Computed values

Stillinger-Weber (force field) run on Cd3Zn3Se2Te4 (space group Cm) (remark: without LO-TO splitting) finished: highest Γ-point phonon frequency = 297 cm-1